First-principles data

| compound | space group | theory | VRH shear modulus G [GPa] | Young's modulus (Voigt–Reuss–Hill average) [GPa] | isotropic Poisson ratio (VRH) | polycrystalline longitudinal elastic wave velocity v_l [km s⁻¹] | aggregate shear-wave velocity V_S [km s⁻¹] |
|---|---|---|---|---|---|---|---|
| CaIn2I4 | C2/m | PBEsol | 6.08 | 15.62 | 0.283 | 2.054 | 1.129 |